DFT results

the elementary step cyclo[CCHCH(O)CH<sub>2</sub>CH<sub>2</sub>CH]* + O* -> cyclo[CCCH<sub>2</sub>CH<sub>2</sub>CH(O)CH]* + OH* on the Ru(0001) surface was studied in harmonic transition-state theory on RPBE//rev-vdW-DF2, where its log10 of the forward rate constant in s⁻¹ (200 °C, per site at unit coverages) equals -1.8, its log10 of the forward rate constant in s⁻¹ (300 °C, per site at unit coverages) equals 0.8, its log10 of the forward rate constant in s⁻¹ (400 °C, per site at unit coverages) equals 2.7 and its log10 of the backward rate constant in s⁻¹ (300 °C, per site at unit coverages) equals 5.0.
Within HSE06 on r2SCAN geometries, a Ga atom (bonded to 4 O at 1.79 to 1.87 Å) in non-crystalline In–Ga–Zn oxide with [In]:[Ga]:[Zn] = 1:3:6 (defect-free, quenched sample 2) (remark: such values missed their lab check; a learned potential made the glass) is found to have a quadrupole coupling C_Q of ⁷¹Ga of -18.3 MHz.
one added water molecule (whole or as two hydroxyls) in amorphous In-Zn oxide (In:Zn = 5:1) (at a site beside a void where it rests at charge 0 as two hydroxyls, with O bonded to Zn at 2.00 Å, In at 2.27 Å, In at 2.28 Å, and O bonded to Zn at 2.10 Å, In at 2.20 Å, In at 2.22 Å) was studied in HSE06 (relaxed in HSE06) (remark: a learned potential made the glass; not checked against measurements, and a related check on crystals missed; one site in one model), where its energy as two hydroxyls less that as the whole molecule equals -0.86 eV.
gaseous GaMe(NiPr2)⁺ (singlet, cation of: (diisopropylamido)(methyl)gallium) was studied in ωB97X-D3(BJ), where its Hirshfeld charge on the Ga atom equals 0.69 e, its Hirshfeld charge on the methyl ligand equals 0.05 e and its Hirshfeld charge on the diisopropylamido ligand equals 0.26 e.
Within r2SCAN+rVV10, Ta(NMe2)5 adsorbed on bare Cu(111) (coverage 0.67 per nm², intact) is found to have a net Bader charge on the adsorbate of 0.04 e and a work function change on adsorption of -1.08 eV.
A Ga atom (bonded to 4 O at 1.80 to 1.87 Å) in non-crystalline In–Ga–Zn oxide with [In]:[Ga]:[Zn] = 1:2:1 (defect-free, quenched sample 4) was studied in LAK on r2SCAN geometries (remark: such values missed their lab check; a learned potential made the glass), where its quadrupole coupling C_Q of ⁷¹Ga equals 11.7 MHz.
hydroxylated monoclinic HfO<sub>2</sub>(-111) (2.3 terminal OH and 2.3 bridging OH per nm²) with adsorbed O<sub>2</sub> (coverage 0.76 per nm², intact) was studied in r2SCAN+rVV10, where its deformation energy of the surface equals 0.01 eV, its deformation energy of the adsorbate equals 0.00 eV, its interaction energy of the deformed adsorbate and surface equals -0.31 eV, its nonlocal dispersion term of the adsorption energy equals -0.14 eV, its zero-point energy change on adsorption equals 0.03 eV and its highest harmonic wavenumber of the adsorbate equals 1613 cm-1.
Within r2SCAN+rVV10, HfCp(NMe2)3 adsorbed on bare NiAl(110) (coverage 1.08 per nm², intact) is found to have a net Bader charge on the adsorbate of -0.18 e and a work function change on adsorption of -1.83 eV.
HO<sub>2</sub>⁻-mediated Ge–Ge bond oxidation of the Ge model cluster GeH<sub>2</sub>(GeH<sub>3</sub>)–GeH<sub>3</sub> in water (3 further explicit waters, etchant at 1 mol/L, one-step oxidation) was studied in LC-ωPBE-D3(BJ)/SMD//B3LYP-D4 (remark: this method missed its lab check), where its Gibbs energy of the reactant complex relative to the separated reactants (25 °C) equals 16.7 kJ/mol, its Gibbs energy of the transition state relative to the separated reactants (2 Ge-O bonds form, Ge-Ge breaks, O-O breaks and H transfer, 25 °C) equals 148.7 kJ/mol and its Gibbs energy of the product complex relative to the separated reactants (25 °C) equals -318.7 kJ/mol.
Mo(CO)<sub>2</sub>* → Mo(CO)* + CO* on Mo(110) precovered with 10.7 N atoms/nm² (1.12 nm² cell) was studied in r2SCAN+rVV10//rev-vdW-DF2 (remark: this method puts whole depositions too far uphill; the surface itself rearranges; the layer has a lower arrangement that the search missed), where its reaction energy (each species adsorbed separately) equals -0.30 eV.
Within DFT-LDA, rutile TiO<sub>2</sub> with 2 Ti replaced by Y and 2 interstitial lithium in a supercell of 8 formula units (lowest arrangement found, stress-free, space group C2, the ideal rutile cell's axes a ≤ b) (remark: not checked against measurements) is found to have a lattice constant a of 4.785 Å, a lattice constant b of 4.816 Å, a lattice constant c of 3.052 Å, a volume per formula unit of 35.06 Å³ and a largest deviation of a cell angle from 90° of 4.5 degrees.
Within TASK on r2SCAN geometries, Ga-site-doped InGaZnO<sub>4</sub> (R3m, Ta/(Ta + Ga) = 6.25 at.%, N_Ta = 7.7×10²⁰ cm⁻³) (crystal with Ga and Zn in separate layers, periodic array of neutral dopants, at the undoped r2SCAN lattice, no spin-orbit coupling) (remark: not checked against measurements) is found to have a number of free electrons per dopant of 2.
the formation of SiCH3* and an adsorbed hydrogen atom from SiHCH3* on silicon-terminated C49-type TiSi2(021) (Miller indices for a < c < b) was studied in harmonic transition-state theory on RPBE//rev-vdW-DF2, where its log10 of the forward rate constant in s⁻¹ (200 °C) equals 11.7, its log10 of the forward rate constant in s⁻¹ (300 °C) equals 12.0, its log10 of the forward rate constant in s⁻¹ (400 °C) equals 12.3 and its log10 of the backward rate constant in s⁻¹ (300 °C, per site at unit coverages) equals 7.6.
amorphous Ga<sub>2</sub>O<sub>3</sub> containing an H_i defect (mean over samples) was studied in hybrid DFT (HSE06) (remark: a learned potential made the glass; not checked against measurements; the RPA puts such levels lower in energy), where its transition level below conduction band (+1/-1, between each charge's most stable site, counting only the hydride at -1) equals -0.16 eV and its transition level below conduction band (+1/-1, between each charge's most stable site) equals 0.00 eV.
Within r2SCAN+rVV10, Gd-doped wurtzite AlN with Gd on 33.3% of cation sites ((0001) film at +2% biaxial strain, one quasi-random Al32Gd16N48 cell) (remark: this method missed its lab check) is found to have an electromechanical coupling kt² of 13.6 %.
the reaction Al(CH3)2Cl* → Al(CH3)Cl* + CH3* on Ni(111) was studied in r2SCAN+rVV10//rev-vdW-DF2 (remark: this method puts whole depositions too far uphill; a bond is so stretched that an adsorbate may be little more than its pieces; a pose with a barely broken bond is lower), where its reaction energy (each species adsorbed separately) equals -0.39 eV.
Ni3Sn-type lanthanum trialuminide (r2SCAN structure) was studied in r2SCAN + Boltzmann transport with a constant mean free path (remark: not checked against measurements), where its transverse orbital magnetoresistance Δρ/ρ (averaged over three axes, with field times mean free path at 100 T nm) equals 3.3 %, its transverse orbital magnetoresistance Δρ/ρ (averaged over three axes, with field times mean free path at 1000 T nm) equals 72 %, its longitudinal orbital magnetoresistance Δρ/ρ (averaged over three axes, with field times mean free path at 100 T nm) equals 1.4 % and its longitudinal orbital magnetoresistance Δρ/ρ (averaged over three axes, with field times mean free path at 1000 T nm) equals 28 %.
A gain peak (mostly the antisymmetric C-H stretch of CH3 bonded to Si) in the infrared difference spectrum (after less before, reacting groups only, field normal to the surface, 20 cm-1 line width) of the step Si-H* + SiMe3Cl → Si-SiMe3* + HCl on Si(100)-(2×1)-H phase with all dimers doubly occupied as H–Si–Si–H (1.2 nm² cell) was studied in r2SCAN+rVV10 (remark: the product may have lower forms), where its harmonic wavenumber equals 3090 cm-1.
ZrO<sub>2</sub> (polar orthorhombic, Pca2_1) co-doped with La on 12.5% and Ge on 6.25% of cation sites, with charge-compensating vacancies on 3.12% of the O sublattice (stress-free, one quasi-random Zr26La4Ge2O62 cell) was studied in DFT (PBEsol) (remark: not checked against measurements; the polar phase is strongly distorted; a more distorted form of the stress-free polar phase is lower), where its Hill bulk modulus equals 146 GPa and its Hill shear modulus equals 64 GPa.
CH<sub>3</sub>* → CH<sub>2</sub>* + H* on CH<sub>3</sub>-precovered Ir(111) (7.8 CH<sub>3</sub>/nm²) (1.03 nm² cell) was studied in optB88-vdW//rev-vdW-DF2 (remark: the same calculation in rev-vdW-DF2 missed its lab check on clean surfaces' barriers), where its activation barrier from the adsorbed reactant equals 0.40 eV and its energy of the transition state less that on the clean surface, both relative to the gas equals 1.10 eV.
Within r2SCAN (VASP), Ca_Al at the (111) intrinsic stacking fault in AlSb (aluminum antimonide) (F-43m, cubic) (charge -1, relative to its site in the bulk on the polar fault's lower-energy side) (remark: not checked against measurements; uncertain by about 0.005 eV from the potential step across the fault) is found to have a site energy (0.5 Å from the fault's middle towards the cation face, in hexagonal stacking) of -0.129 eV, a site energy (3.1 Å from the fault's middle towards the anion face, in hexagonal stacking) of -0.041 eV, a site energy (4.0 Å from the fault's middle towards the cation face, in cubic stacking) of -0.081 eV and a site energy (11.2 Å from the fault's middle towards the cation face, in cubic stacking) of 0.005 eV.
Within HSE06 ΔSCF on r2SCAN geometries, N on O's site next to interstitial H in rutile GeO2 (P42/mnm) (charge 0, atom: O with 3 Ge at 1.89 to 1.94 Å, 2.0 Å from the defect) (remark: such values missed their lab check) is found to have a core-level O 1s binding-energy shift (relative to the perfect crystal) of 0.05 eV.
Within RPBE on r2SCAN geometries, an Cu atom dissolved interstitially in amorphous ZrB<sub>2</sub> (relaxed from the largest voids, mean over sites) (remark: not checked against measurements; a learned potential made the glass) is found to have a solution energy (against bulk Cu) of 0.17 eV.
the gas-phase dissociation Pd(hfac)⁻ → Pd + hfac⁻ (hfac: hexafluoroacetylacetonato) was studied in ωB97M-V//ωB97X-D3(BJ) (remark: not checked against measurements), where its dissociation energy at 0 K equals 0.58 eV.